According to r²SCAN+D3(BJ), the (100) facet of Ta2NbO6 in #136 (9.9 Å film) has a calculated minimum direct energy gap of 0.417 eV.